Calculated properties

In the lab, K2Si4O9 (phase not stated) shows a formation enthalpy of -1035 kcal/mol, or -2.9921 eV/atom (298 K, crystalline, from the elements). When K2Si4O9 (P63/m) is calculated with r2SCAN+rVV10, the E<sub>f</sub> is -2.92 eV/atom.

When Co<sub>2</sub>NbGa (F-43m) is calculated with r²SCAN, the E<sub>f</sub> is -0.05 eV/atom.

We ran r²SCAN on the (211) surface of Tc8Co (I4/mmm) and found that its workfunction is 4.40 eV.

We ran r2SCAN+rVV10 on CuSi<sub>2</sub>P<sub>3</sub> (Cc) and found that its net spin moment is 0.00 μ_B/atom.